Simulation summary

Q: What does r²SCAN give for monoclinic In4Ga2As3Sb3 [C2, #5] (+2.4% uniaxial strain along [001], other dimensions held)?
A: The mean distance to the nearest neighbour is 2.608 Å, the shortest distance from Ga to its first shell of neighbours is 2.510 Å and the longest distance from Ga to its first shell of neighbours is 2.689 Å.

Task: estimate the PET-OMat-S (machine-learned potential) result for trigonal Ru3IrCo3 [P3m1, #156] (-3% uniaxial strain along [0001]).
Answer: volume 12.6 Å³ per atom